* bare tetragonal SrTiO3(001), TiO2-ended, etch step *Ti + *OH + HF(g) → *Ti-F + H2O(g) (HF turning OH into H2O, with its F going to Ti; once the site has reacted with 1 HF), 1.21 nm² cell: r2SCAN+rVV10 length of the new Ti-F bond in the product 1.78 Å